## film of Ga (010) on lithium niobate-type LiTaO3 (11−20)
r²SCAN+rVV10 results
remark: this method failed a lab check: a work of adhesion's change between two substrates
reversible work per unit area to separate the interface into two free surfaces: 0.70 J m-2
interfacial work of adhesion (bounded above by 2γ of the metal): 0.70 J m-2

## rhombohedral GeTe (11-20)/orthorhombic Sc2S3 (001) stack
r²SCAN+rVV10 with HSE06 band edges results
remark: this method missed its lab check
band offset CBM(GeTe) − CBM(Sc2S3): 0.15 eV

## MgCu2 Laves phase
DFT (r2SCAN) results
single-crystal elastic constant C33: 147 GPa
single-crystal elastic constant C44: 48.5 GPa
single-crystal elastic constant C66: 48.5 GPa
expt.: C44 = 42.3 GPa

## BaLaMnS4 (Cmcm)
r²SCAN + spin-orbit coupling results
orbital moment μ_L of La for b-axis magnetisation: -0.001 Bohr magnetons
orbital moment μ_L of Mn for b-axis magnetisation: 0.005 Bohr magnetons
La orbital moment for magnetization along the c axis: -0.002 Bohr magnetons
Mn orbital moment for magnetization along the c axis: 0.004 Bohr magnetons

## FeCo2B (Pnma)
r²SCAN + spin-orbit coupling results
Fe orbital moment for magnetization along the c axis: 0.057 Bohr magnetons
B orbital moment for magnetization along the c axis: -0.002 Bohr magnetons
orbital moment μ_L of Fe for b-axis magnetisation: 0.052 Bohr magnetons
orbital moment μ_L of B for b-axis magnetisation: -0.002 Bohr magnetons

## gold(II) sulfate (P-1)
r²SCAN+rVV10 results
root mean square displacement (RMSD) of Au along the crystallographic a axis at 298 K: 0.118 Å
b-axis RMS displacement of Au at 298 K: 0.133 Å
r.m.s. amplitude of thermal vibration of Au along the c-axis at T = 298 K: 0.128 Å
root mean square displacement (RMSD) of S along the crystallographic a axis at 298 K: 0.107 Å
b-axis RMS displacement of S at 298 K: 0.124 Å
r.m.s. amplitude of thermal vibration of S along the c-axis at T = 298 K: 0.124 Å

## calcium platinum antimonide Ca2PtSb2 (C2/m)
r²SCAN+rVV10 results
net magnetization: 0.00 μ_B/atom

## SrHfSi3O9 (P-6c2), Gd on Sr's site
r²SCAN with HSE06 band edges results
classical hole capture barrier (q = 0): 5.49 eV